DFT results

With r2SCAN+rVV10, we obtain for OsOF3 (Cc) a largest site-resolved magnetic moment of 0.88 μB, a magnetic polarization J of 0.00 T and a ferromagnetic stabilization energy relative to the lowest competing magnetic order of -170 meV per magnetic atom.